Calculated properties

According to HISS, a Ge dangling bond back-bonded to three Ge atoms near the GeO2/Ge(110) interface (Fermi level at the VBM of Ge, H2 molecules as reference, 0.9 Å into Ge from interface 1) (remark: one site in one model; not checked against measurements) has a formation energy relative to the H-passivated site (q = +1) of 1.07 eV, a formation energy relative to the H-passivated site (q = 0) of 0.93 eV and a formation energy relative to the H-passivated site (q = -1) of 1.32 eV.